Computed values

Within dielectric-dependent r2SCAN hybrid on r2SCAN geometries, the perfect 0° (screw) dislocation in indium(III) phosphide [F-43m, No. 216] (Burgers vector 1/2⟨110⟩, line along ⟨110⟩, core structure: shuffle set, in the middle of a six-membered ring, dipole array with cores 20 Å apart) (remark: not checked against measurements) is found to have a line energy (core and elastic parts) of 0.710 eV/Å.